Computed values

crystal  space group  system  functional  remark  result
Ta2PdSe6 (tantalum palladium selenide)  C2/m  nanosheet, 2-layer stack  rev-vdW-DF2  -  mean distance to the closest neighbouring atom 2.542 Å; out-of-plane distance between the outermost atoms 10.14 Å; average interlayer spacing 6.228 Å
InCu7O4 (indium copper oxide)  C2/m  neutral indium antisite on the copper site (In_Cu) (site 3 of 4), 24-atom host supercell, chemical potentials taken from the elemental phases  r²SCAN+SOC  doubtful: it includes the strain energy of another functional's geometry  formation energy -0.1 eV